* GaZn2CuSr (Imm2, orthorhombic): PET-MAD-S 1.6 (machine-learned potential) formation energy per atom -0.3 eV per atom
* Cd2GeTe4 (I-4, tetragonal): PBEsol effective mass of electrons 0.07 mₑ
* Y6Sb3Te2Se (C2/m, monoclinic): AM05 (remark: doubtful: it includes the strain energy of another functional's geometry) formation energy per atom -1.4 eV per atom
* Ir4As4Se3S (R3): PET-OMAD-S (machine-learned potential) formation energy per atom -0.5 eV per atom